compound  symmetry  theory  result
CdSiN₂  I-42d  DD-RSH-CAM with spin-orbit coupling  calculated excess of the least direct gap over the band gap by DD-RSH-CAM 0.62 eV
BaPb(CO₃)₂  Pm  r2SCAN meta-GGA  volume 14.9 Å³/atom